[binary-encounter-Bethe (BEB) theory on G0W0 levels//ωB97X-D3(BJ)] gaseous GeCl2I2, name: dichlorodiiodogermane (remark: this method missed its lab check): total electron-impact ionization cross section at the peak = 20.4 Å²